Calculated properties

- tetragonal Fe5Rh4Ir (space group P4/m): AM05 density of states within about 0.2 eV of the Fermi energy 1.029 states/eV per atom, spin polarization P close to the Fermi level -73.15 %, highest spin magnetic moment among all atomic sites 3.196 μ_B